Calculated properties

| Formula | Symmetry | System | Method | Remark | ΔE relative to the ZB phase [meV/atom] |
|---|---|---|---|---|---|
| wurtzite GaP | P63mc | - | GFN1-xTB (tight binding) | - | 7.73 |
| rock-salt CdS | Fm-3m | - | DFT (LDA) | doubtful: it includes the strain energy of another functional's geometry | 67.16 |
| wurtzite boron phosphide | - | - | SevenNet-l3i5 (machine-learned potential) | - | 4.12 |
| InP | P-6m2 | - | DFT-PBE | doubtful: it includes the strain energy of another functional's geometry | 403.9 |
| boron arsenide | P6₃/mmc | - | PET-MAD-S 1.6 (machine-learned potential) | - | 1200 |
| rock-salt aluminum antimonide | - | - | WC | doubtful: it includes the strain energy of another functional's geometry | 142.9 |
| 6H-SiC | P63mc | started as P63mc (form 2) | DFT-PBEsol | - | -0.99 |
| NiAs-type aluminum arsenide | P6₃/mmc | - | GFN1-xTB (tight binding) | doubtful: it relaxed to a cell whose proportions differ from the given one's by over 8% | -40.69 |